crystal	space group	case	method	remark	result
La6CN2	P-1	(001) surface, 8.3 Å film	HSE	doubtful	DOS near EF (about ±0.2 eV) 0.859 states/eV per atom
W3TeO12	R-3	-	GGA-PBEsol	doubtful: two programs disagree under PBEsol	average volume per atom 12.8 Å³/atom
Nb2WMo4	Fmm2	-	HISS	-	calculated energy band gap 0.00 eV
Rb2CdSnTe4	I-42m, No. 121	-	LC-ωPBE	-	calculated energy band gap 6.03 eV
Ti2FeCoSb2	I-42d	-	r²SCAN	-	net magnetic moment μ 0.17 μB per atom
Mg2NiCu(1 1 0) surface	Fm-3m, No. 225	6.5 Å thick film	EAM (force field)	-	surface energy γ 0.81 J m⁻²
Zr2Ti2CN3(11-20) surface	R3m, No. 160	6.3 Å thick film	r²SCAN	-	DOS near EF (about ±0.2 eV) 0.390 states/eV per atom
Ba2CaF6	Immm, No. 71	-	r2SCAN-L	doubtful	directional harmonic mean hole mass ⟨1/mh*⟩⁻¹ 4.872 mₑ
LaYSbO2	I4mm, No. 107	oxygen-site nitrogen (NO), 1 of 10 replaced	DFT-LDA	-	DOS near EF (about ±0.4 eV) 0.185 states/eV per atom
CaCu2Zn3	P6/mmm, No. 191	neutral zinc monovacancy (VZn), 36-atom simulation cell, with respect to the elemental phases	r²SCAN	-	energy of formation 1.27 eV
Mg3Ir2CuIn3	P-62m, No. 189	magnesium-site lithium (LiMg), 1 of 9 replaced	PET-OMat-S (machine-learned potential)	-	substitutional energy 0.28 eV
Au2AsPO8	P-4	-	HSE	-	E_form -0.98 eV/atom
La3AuZn2(1 1 0) surface	P4/mmm, No. 123	5.3 Å thick film	HSE	-	calculated energy band gap 0.00 eV
MoSSe	Pnnm, No. 58	-	DFT-LDA	doubtful: it includes the strain energy of another functional's geometry	E_form -0.91 eV/atom
HfPt2S2Se4	P3m1, No. 156	neutral selenium monovacancy (VSe) (site 3 of 4), 36-atom supercell	r²SCAN	-	calculated electronic gap between occupied and empty levels 0.018 eV
Fe2CuCo2Pt4	C2/m	-	MACE-MPA-0 (machine-learned potential)	-	transverse acoustic velocity vT in polycrystalline form 2.266 km/s; elastic-constant Debye temperature TD 316.8 K